Simulation summary

HSE06 gives In2ScAlAs4 (R3m) an electron effective mass of 0.11 electron masses.
vdW-DF-C09 gives InSbO3 (R3m) an electron effective mass of 0.42 electron masses.
HSE12s predicts that GaSc3N3As (P3m1) (remark: doubtful: the gap is so narrow that the bands may be inverted) has an electron effective mass of 0.26 electron masses.
LDA gives Cd6S2Te3Se (P1) an electron effective mass of 0.07 electron masses.
WC gives SrSF6 (C2) an electron effective mass of 2.72 electron masses.
r2SCAN predicts that ZnInAlSe3Te (P1) has an electron effective mass of 0.18 electron masses.
EV93 gives MgCdZnMoO6 (R3) (remark: doubtful) an electron effective mass of 1.65 electron masses.
SOGGA predicts that Ba2SrMgZn2Se6 (C2/m) has an electron effective mass of 0.39 electron masses.
LDA gives ordered Sr0.5Ca0.5S (R-3m) an electron effective mass of 0.39 electron masses.
r2SCAN predicts that MgZn5S5Se (P3m1) has an electron effective mass of 0.19 electron masses.
mBJ gives cesium hexafluoroiodate(V) (R-3) an electron effective mass of 4.00 electron masses.
r2SCAN+D3(BJ)-ATM gives ordered SbSeBr0.75Cl0.25 (Cm) an electron effective mass of 0.34 electron masses.
HSE06 gives Hg2Cd4SeTe5 (P3m1) an electron effective mass of 0.06 electron masses.
HLE17 predicts that ordered Zn2PI0.5Br0.5 (I-4) has an electron effective mass of 0.22 electron masses.
TASK gives Sr2H4Se3S (Cm) an electron effective mass of 0.73 electron masses.
optPBE-vdW predicts that Be2Al2Si2P3N3 (P1) has an electron effective mass of 0.51 electron masses.
mTASK predicts that ordered AgIn0.5Ga0.5O2 (P-3m1) has an electron effective mass of 0.32 electron masses.
r2SCAN+D3(BJ)-ATM+SOC gives ordered In0.2Ga0.4Al0.4P (I-4m2) an electron effective mass of 0.32 electron masses.
HISS gives BaCaTiSnO6 (F-43m) (remark: doubtful) an electron effective mass of 2.24 electron masses.
r2SCAN gives GaAl3As2PSb (Cm) an electron effective mass of 0.18 electron masses.
LDA gives ordered In0.4Ga0.6P0.8As0.2 (Imm2) an electron effective mass of 0.06 electron masses.
GFN1-xTB (tight binding) predicts that AlB4N5 (I-4m2) (remark: doubtful) has an electron effective mass of 2.21 electron masses.
LDA gives SbAlO2S (P4mm) an electron effective mass of 0.36 electron masses.
LDA predicts that Si3Ge7 (R3m) has an electron effective mass of 0.26 electron masses.